DFT results

At the scalar-relativistic Hartree-Fock level, a pair of neutral N and Cd atoms in vacuum (lowest state found, E(AB) − E(A) − E(B)) (remark: not checked against measurements) shows a pair potential V(r) at r = 1 Å of 54.62 eV, a pair potential V(r) at r = 1.1 Å of 36.21 eV, a pair potential V(r) at r = 1.2 Å of 24.47 eV, a pair potential V(r) at r = 1.3 Å of 16.73 eV, a pair potential V(r) at r = 1.4 Å of 11.40 eV and a pair potential V(r) at r = 1.5 Å of 7.782 eV.
At the transition-state theory with Eckart tunneling on CCSD(T)//ωB97X-D3(BJ) level, the gas-phase oxygen transfer MoO2Cl2 + CO → MoOCl2 + CO2 (remark: the same calculation in ωB97M-V missed its lab check on rates; needs a change of spin, so may be far slower; its basis overbinds saddles with such heavy atoms, so the barrier is probably too low) shows a decadic logarithm of the infinite-pressure rate coefficient in cm³ s⁻¹ molecule⁻¹ for the singlet route at 100 °C of -33.3, a decadic logarithm of the infinite-pressure rate coefficient in cm³ s⁻¹ molecule⁻¹ for the singlet route at 200 °C of -29.1, a decadic logarithm of the infinite-pressure rate coefficient in cm³ s⁻¹ molecule⁻¹ for the singlet route at 300 °C of -26.4 and a decadic logarithm of the infinite-pressure rate coefficient in cm³ s⁻¹ molecule⁻¹ for the singlet route at 400 °C of -24.4.
At the vdW-DF2 level, BCl3 adsorbed on bare Cu(100) (coverage 0.99 per nm², intact) shows a shortest bond length between an B atom of the adsorbate and an Cu atom of the surface of 2.35 Å.
At the optB88-vdW//r2SCAN+rVV10 level, the reaction MoCp2H2 → C10H11Mo* + H* (by C-H scission; MoCp2H2 = bis(cyclopentadienyl)dihydridomolybdenum) on clean Co(0001) surface (slab cell with a surface area of 0.84 nm²) (remark: not checked against measurements) shows a final-state energy with products adsorbed, relative to reactants at infinite separation of -2.02 eV.
At the LAK on r2SCAN geometries level, a Ga atom (neighbours O at 1.83, 1.85, 1.85 and 1.88 Å; nearest metal Ga at 2.81 Å; 2.61 Å from the defect) at interstitial H (charge 0; as H on metal; nearest metals Zn at 1.8 Å, Ga at 2.4 Å, Ga at 2.6 Å, Ga at 3.1 Å and Ga at 3.3 Å) in amorphous In-Ga-Zn oxide (In:Ga:Zn = 1:3:2) (remark: a learned potential made the glass; the isotropic part lacks core polarization; this form is never the stable one in HSE06) shows an a_iso for ⁶⁹Ga of -24.6 MHz, a ⁶⁹Ga principal hyperfine coupling (smallest in magnitude) of -23.6 MHz, an intermediate-magnitude ⁶⁹Ga A-tensor principal component of -24.5 MHz and a principal value of A(⁶⁹Ga) with the largest magnitude of -25.6 MHz.
At the PBEsol on r2SCAN+rVV10 geometries level, a ferroelectric o-phase (Pca21) Hf₀.₅Zr₀.₅O₂ (001) layer between two grounded W (110) contacts (8 cation planes thick, ordered alloy, bcc W strained to fit the film, abrupt single-domain model, polarization counted from cubic fluorite, with 1 O added for each outermost cation at its top interface, polarized toward the top interface) (remark: not checked against measurements) shows a top-interface CBO shift from the stoichiometric-interface value of -0.41 eV.
At the HSE06 ΔSCF on r2SCAN+rVV10 geometries level, a C atom (bonded to 2 H, C and S) of intact adsorbed EtSH on aminated monoclinic HfO2(001), with 3.8 bridging NH2 and 3.8 bridging OH per nm² (coverage 0.95 per nm²) (remark: its lab check passed, but had no case like this; the surface is metastable, as it has a lower form) shows a C 1s core-electron binding energy (CEBE) from the adsorbate-free substrate's vacuum level on a scale anchored to one measured line of 290.74 eV.
At the PBE0-D3(BJ)//ωB97X-D3(BJ) level, the gas-phase dissociation GaH2(NMe3) → GaH2 + NMe3 (remark: not checked against measurements) shows a dissociation energy at 0 K of 0.91 eV.